Task: estimate the r²SCAN result for ordered ZnSe0.5Te0.5 (space group I-42d).
Answer: formation enthalpy -0.69 eV atom⁻¹

Task: estimate the HISS result for TaW2N3 (space group P3m1).
Answer: near-Fermi-level density of states (DOS, window half-width ≈ 0.4 eV) 0.461 states/eV per atom

Q: What does WC give for a freestanding sheet of As2O3?
A: The VBM depth below vacuum is 5.93 eV.

Task: estimate the LDA result for LaAu2GaSn (space group P4/nmm) (remark: doubtful: it includes the strain energy of another functional's geometry).
Answer: formation enthalpy -0.69 eV atom⁻¹

Task: estimate the HSE result for a substitutional Mg impurity at the In site (9-fold site) in Ni2AgIn (space group P-6m2) (1 in 9).
Answer: near-Fermi-level density of states (DOS, window half-width ≈ 0.4 eV) 0.461 states/eV per atom

Task: estimate the r²SCAN result for a substitutional Ti impurity at the W site in Nb3WMo4 (space group P4/mmm) (1 in 4) (remark: doubtful).
Answer: substitution energy E_sub -0.17 eV

Q: What does r²SCAN give for Al substituting for Ge in a sheet of GeO (12.5% Al) (remark: doubtful)?
A: The VBM depth below vacuum is 4.52 eV.

Q: What does GGA-PBEsol give for a substitutional Co impurity at the Mn site in MnFe2Ni5 (space group C2/m) (1 in 4)?
A: The near-Fermi-level density of states (DOS, window half-width ≈ 0.4 eV) is 1.025 states/eV per atom, the spin polarization ratio near the Fermi energy is -27.84 %, the total spin magnetic moment of the cell is 44.33 μ_B and the maximum site-projected spin moment is 2.904 μ_B.